DFT results

| Crystal | Symmetry | Theory | Lowest optical phonon frequency at Γ (imaginary shown as negative) [cm-1] |
|---|---|---|---|
| ZnGeN2 | R3m | PET-MAD-S 1.6+D3(BJ) (machine-learned potential) | 133.1 |